- O8 Si3 Sn1 (C2): r2SCAN+D3(BJ) average electron effective mass 0.72 m_e